First-principles data

Compound	Case	Theory	Remark	O 1s XPS binding energy shift (initial-state approximation) referenced to the mean of all O sites in the defect-free film [eV]	Initial-state chemical shift of the O 1s XPS binding energy from the same atom's defect-free value [eV]
amorphous oxide of Ga and Zn in the atomic ratio 1:1	O atom (bonded to 1 Ga and 2 Zn; to 1 Ga and 3 Zn without the defect; 3.28 Å from the defect) at an O vacancy (charge +2; the missing O was bonded to 2 Ga and 2 Zn; nearest metals Ga at 1.9 Å, Zn at 2.2 Å, Zn at 2.3 Å, Ga at 3.3 Å and Zn at 3.6 Å)	r2SCAN	not checked against measurements; a learned potential made the glass; includes a lasting rearrangement of the glass; without the cell's charged background, about 0.2 eV higher per unit of positive charge; with the core hole its sign may differ	-0.45	-0.83
amorphous oxide of In and Ga in the atomic ratio 1:2	O atom (bonded to 2 In and 1 Ga; 4.00 Å from the defect) at an O vacancy (charge +2; the missing O was bonded to 2 In and 1 Ga; nearest metals In at 1.6 Å, Ga at 2.6 Å, In at 2.6 Å, Ga at 3.1 Å and Ga at 3.6 Å)	r2SCAN	not checked against measurements; a learned potential made the glass; includes a lasting rearrangement of the glass; without the cell's charged background, about 0.2 eV higher per unit of positive charge; with the core hole its sign may differ	-0.03	0.43
amorphous oxide of In and Ga in the atomic ratio 1:5	O atom (bonded to 1 In and 2 Ga; 3.22 Å from the defect) at an O vacancy holding one H (charge +1; as H on metal; the missing O was bonded to 1 In and 2 Ga; nearest metals Ga at 1.6 Å, Ga at 2.0 Å, In at 2.5 Å, Ga at 3.3 Å and Ga at 3.6 Å)	r2SCAN	not checked against measurements; a learned potential made the glass; without the cell's charged background, about 0.2 eV higher per unit of positive charge; with the core hole its sign may differ	-0.42	0.34
amorphous In-Ga-Zn oxide (In:Ga:Zn = 2:1:2)	O atom (bonded to 1 Ga and 3 Zn; 3.24 Å from the defect) at an O vacancy holding one H (charge -1; as H on metal; the missing O was bonded to 1 In, 1 Ga and 1 Zn; nearest metals Ga at 1.5 Å, Zn at 1.9 Å, In at 2.0 Å, Zn at 3.4 Å and Zn at 3.7 Å)	r2SCAN	not checked against measurements; a learned potential made the glass; it may ionize in a larger cell; metals trap two of the electrons, and in HSE06 such forms are almost never as stable as charge +1; without the cell's charged background, about 0.2 eV higher per unit of positive charge; with the core hole its sign may differ	0.45	0.10